Simulation summary

At the r2SCAN+rVV10 with HSE06 band edges level, the TbHg(110) (Pm$\bar{3}$m)/BaCu$_2$Se$_2$(001) (Pnma) interface (remark: this method failed a lab check: a barrier's change between two metals on one substrate; 4f levels left out) shows an electron injection barrier of 0.75 eV and a hole injection barrier of 0.94 eV. According to r²SCAN, the HfO$_2$/crystalline Ti$_3$Nb interface (remark: a learned potential made the glass; this method failed its lab check) has an effective work function of 3.720 eV. According to r2SCAN+rVV10, Co(0001) (P6$_3$/mmc) with a ZrO$_2$(111) (Fm$\bar{3}$m) overlayer (remark: it rests on a soft mode; an idealized interface; this method failed its lab check) has a static (relaxed-ion) inverse interfacial capacitance of -1.5 m²/F and a relaxed-ion interfacial contribution to the equivalent oxide thickness of -0.5 Å. According to r2SCAN+rVV10 with HSE06 band edges, the TiGe$_2$(111) (Fddd)/CaMgC$_2$O$_6$(21$\bar{3}$4) (R$\bar{3}$) interface (remark: this method failed a lab check: a barrier's change between two metals on one substrate) has an electron injection barrier of 3.01 eV and a hole injection barrier of 4.18 eV. At the r²SCAN level, CoSn$_2$ on 3C-SiC(110) shows an areal energy density of the interface of 2.01 J/m^2. According to r2SCAN+rVV10, bilayer NbSe$_2$I$_2$ (remark: this method failed a lab check: work of separation) has a separation work of 0.22 J/m^2. According to r2SCAN+rVV10 with HSE06 band edges, the Cu$_3$Al(100) (Pmmn)/TiS$_3$(001) (P2$_1$/m) interface (remark: this method failed a lab check: a barrier's change between two metals on one substrate) has an electron injection barrier of 0.21 eV and a hole injection barrier of 0.88 eV. According to r2SCAN+rVV10, Ga$_2$AsP(112) (P$\bar{4}$m2) [zincblende (110)] with an YNiSb(110) (F$\bar{4}$3m) overlayer has an interface separation energy of 1.41 J/m^2, a shortest distance across the interface of 2.30 Å and a dipole-induced potential shift at the interface of -1.05 eV. According to r2SCAN+rVV10, R32 Ni3S2(10-11) on Pnnm FeSe2(101) has a shortest distance across the interface of 2.24 Å and a dipole-induced potential shift at the interface of 0.12 eV. At the r2SCAN+rVV10 level, HfSeS on HfSSe shows a binding energy per unit area of 13.72 meV/Å², an interlayer spacing of 3.398 Å and an interface dipole (ID) of -0.005 eV. According to HSE06 + spin-orbit coupling, the InGaP (In content 18.75%)–InAlP (In content 50%) heterointerface, strained to GaAs (001) has a CBM of the second layer relative to the first layer of -0.050 eV, a VBM of the first layer relative to the second layer of 0.401 eV, a calculated E$_g$(first layer) of 1.849 eV and a calculated E$_g$(second layer) of 2.199 eV. According to r²SCAN, Si(111)/NiSi$_2$(111) heterointerface of type B with In atoms occupying Si sites (1.95×10¹⁴ atoms/cm²) (remark: an idealized interface; this method failed its lab check) has an energy relative to the main interface site (Si site, third atomic layer of NiSi$_2$) of 0.59 eV and an energy at the Si site in bulk NiSi$_2$ relative to the main interface site of 0.10 eV.